| crystal | symmetry | functional | remark | ΔH$_{mix}$ relative to Ti$_5$In$_2$Bi (I4/mmm) and Ti$_5$In$_2$As (I4/mmm) [meV per atom] |
|---|---|---|---|---|
| orthorhombic AsBi$_2$In$_6$Ti$_{15}$ | No. 69 | HSE06 hybrid DFT | doubtful: it includes the strain energy of another functional's geometry | 2.905 |